Computed values

* orthorhombic tridymite (SiO2) [C2221], +4.5% uniaxial strain along [010]: non-SCC DFTB (tight binding) total energy per atom referenced to zero strain 7.897 meV/atom, tension-positive uniaxial stress 4.551 GPa
* Hf2ZrNbO8 [P-4m2, No. 115], ε_biax = -1% in the (110) plane: PET-OMAD-S (machine-learned potential) total energy per atom referenced to zero strain 2.902 meV/atom, half-trace of the in-plane stress tensor (compression negative) -4.403 GPa
* Tl2SnCl6 [Fm-3m, No. 225], ε_biax = +1.6% in the (110) plane: PET-MAD-S 1.6 (machine-learned potential) total energy per atom referenced to zero strain 1.424 meV/atom, half-trace of the in-plane stress tensor (compression negative) 0.501 GPa
* ordered Sc0.8Al0.2N [R-3m, No. 166], +3.6% shear, axes [11-20] and [1-100]: GGA-PBE total energy per atom referenced to zero strain 6.576 meV/atom, τ_shear 5.354 GPa
* NdS [Fm-3m, No. 225], uniaxial [001] strain of +2.4%: CHGNet 0.3.0 (machine-learned potential) total energy per atom referenced to zero strain 5.021 meV/atom, tension-positive uniaxial stress 2.639 GPa
* MgZn2O3 [P3m1, No. 156], ε_biax = +0.75% in the (0001) plane: GGA-PBE total energy per atom referenced to zero strain 0.936 meV/atom, half-trace of the in-plane stress tensor (compression negative) 1.782 GPa
* HfNb2TiO8 [Cmm2, No. 35], uniaxial [001] strain of -3%: MACE-MPA-0 (machine-learned potential) total energy per atom referenced to zero strain 7.076 meV/atom, tension-positive uniaxial stress -6.247 GPa
* Cd5HgS6 [P3m1, No. 156], +3.38% shear, axes [0001] and [11-20]: Stillinger-Weber (force field) total energy per atom referenced to zero strain 3.120 meV/atom, τ_shear 1.178 GPa
* CdZn2O3 [Cm, No. 8], +0.75% shear, axes [100] and [010]: LDA total energy per atom referenced to zero strain 0.057 meV/atom, τ_shear 0.191 GPa
* Ba2TiSnO6 [P4mm], -1% biaxial strain in the (001) plane: GGA-PBE total energy per atom referenced to zero strain 2.651 meV/atom, half-trace of the in-plane stress tensor (compression negative) -2.881 GPa
* rutile SnO2, ε_biax = -1% in the (001) plane: rigid-ion Morse (force field) total energy per atom referenced to zero strain 3.084 meV/atom, half-trace of the in-plane stress tensor (compression negative) -4.201 GPa
* Sc2O3 [R-3c, No. 167], uniaxial ε_[1-100] = -3%, ε⊥ = 0: PET-OMat-S (machine-learned potential) total energy per atom referenced to zero strain 10.48 meV/atom, tension-positive uniaxial stress -9.554 GPa
* AlSb, ε_biax = +4.5% in the (111) plane: MACE-MPA-0 (machine-learned potential) total energy per atom referenced to zero strain 36.34 meV/atom, half-trace of the in-plane stress tensor (compression negative) 3.974 GPa
* PtPdF8 [C2, No. 5], uniaxial ε_[100] = +1%, ε⊥ = 0: GGA-PBE total energy per atom referenced to zero strain -0.068 meV/atom, tension-positive uniaxial stress 0.723 GPa
* ordered WSe0.5Te1.5, two-dimensional (2D) nanosheet, uniaxial strain of +3% in the sheet plane, transverse to the shortest primitive vector, no Poisson relaxation: Stillinger-Weber (force field) total energy per atom referenced to zero strain 9.190 meV/atom, uniaxial stress as force per unit width (positive for tension) 2.728 N/m
* HfZrO4 [I41/a], +2% biaxial strain in the (001) plane: r²SCAN total energy per atom referenced to zero strain 15.54 meV/atom, half-trace of the in-plane stress tensor (compression negative) 11.26 GPa
* VTiCN [P4/mmm, No. 123], uniaxial [001] strain of +2%: LDA (remark: doubtful) total energy per atom referenced to zero strain 6.770 meV/atom
* TaW7 [C2/m, No. 12], ε_biax = -0.75% in the (001) plane: PET-MAD-S 1.6 (machine-learned potential) total energy per atom referenced to zero strain 2.175 meV/atom, half-trace of the in-plane stress tensor (compression negative) -2.963 GPa
* ordered Si0.5Ge0.5 [P6_3mc, No. 186], ε_biax = -1.5% in the (0001) plane: GFN1-xTB (tight binding) total energy per atom referenced to zero strain 5.601 meV/atom, half-trace of the in-plane stress tensor (compression negative) -2.658 GPa
* CsCdBr3 [P63/mmc], +1% uniaxial strain along [11-20]: GGA-PBE total energy per atom referenced to zero strain 0.167 meV/atom, tension-positive uniaxial stress 0.145 GPa
* GeSn2N4 [P21/m], -2% uniaxial strain along [001]: GGA-PBEsol total energy per atom referenced to zero strain 2.212 meV/atom, tension-positive uniaxial stress -2.090 GPa
* Ta5TiC6 [C2/m, No. 12], ε_biax = +1.2% in the (001) plane: SevenNet-0 (machine-learned potential) total energy per atom referenced to zero strain 4.309 meV/atom, half-trace of the in-plane stress tensor (compression negative) 5.171 GPa
* ZrSnSSe3, two-dimensional (2D) nanosheet, uniaxially strained by +3.6% along a shortest lattice vector: GGA-PBE (remark: doubtful) total energy per atom referenced to zero strain 7.184 meV/atom
* WSeTe, two-dimensional (2D) nanosheet, isotropic in-plane strain of +4.8%: LDA total energy per atom referenced to zero strain 56.82 meV/atom, avg. in-plane σ2D (tension > 0) 5.458 N/m